Simulation summary

## Cd3Sn3S4Se2 (C2/m)
MACE-MPA-0+D3(BJ) (machine-learned potential) results
formation energy per atom: -0.6 eV per atom